DFT-PBE gives BAl₅N₆ (P1, triclinic) a cell volume per atom of 10.1 Å³/atom.
SevenNet-l3i5 (machine-learned potential) predicts that Ir₂MgSi (Fm3̄m, cubic) has a cell volume per atom of 13.7 Å³/atom.
PBE+D3(BJ) predicts that TaSSe (P2₁/m, monoclinic) has a cell volume per atom of 20.4 Å³/atom.
DFT-PBE predicts that Sn₃HfS₅Se₂Te (P1, triclinic) has a cell volume per atom of 26.5 Å³/atom.
GFN1-xTB (tight binding) predicts that Ni₃Co₂Si₁₀ (Immm, orthorhombic) has a cell volume per atom of 14.3 Å³/atom.
DFT-PBEsol predicts that CuAu-ordered GaInSb₂ has a cell volume per atom of 31.6 Å³/atom.
DFT-PBE predicts that NiCoSi₄ (P4/mmm, tetragonal) has a cell volume per atom of 13.1 Å³/atom.
PET-OMat-S (machine-learned potential) predicts that BiAgAsI (P3m1, trigonal) has a cell volume per atom of 29.8 Å³/atom.